First-principles data

According to r²SCAN+rVV10, wurtzite AlN with Ca on 16.7% of the cation sites and Ti on 16.7% of the cation sites ((0001) film at +1% biaxial strain, one quasi-random Al32Ca8Ti8N48 cell, uniform polarization reversal through the layered hexagonal structure) has a transition-state cell volume normalised by the number of cation sites of 20.99 Å^3, a c/a ratio in the transition-state geometry of 1.371 and a calculated E_gap (at the transition state) of 0.7 eV.
At the HSE06 level, La on Hf's site next to Ta on Hf's site in monoclinic HfO2 in P21/c (in its lowest form at each charge) (remark: not checked against measurements) shows a relaxation volume of the defect with charge 0 of 10.2 Å^3, a dE_f/dε for biaxial strain in the (001) plane, tension positive, q = 0 of -181 meV/% and a strain derivative of the defect formation energy under uniaxial tension along [100], charge state 0 of -65 meV/%.
According to HSE06//r²SCAN+rVV10, the reaction O(surface) + 2 HF(g) → 2 F(surface) + H2O(g) on initially bare rutile-phase GeO2(110) with O replaced by F (2 F per O) at an areal density of 8.4 O nm⁻² (1.07 nm² cell) (remark: not checked against measurements; sensitive to the slab's thickness) has a mean reaction energy between zero coverage and this coverage of -0.80 eV and an average reaction energy from 5.6 per nm² to this coverage of -0.48 eV.
According to HSE06, ZrPtGa in P-62m (remark: not checked against measurements; the lattice has imaginary phonons at 295 K in one or more functionals) has a combined area of the spin-up and spin-down Fermi surfaces of 11.0 Å⁻², an average Fermi velocity of 6.93 ×10⁵ m/s and a g(E_F), electronic density of states per atom at the Fermi level of 0.176 states/(eV atom).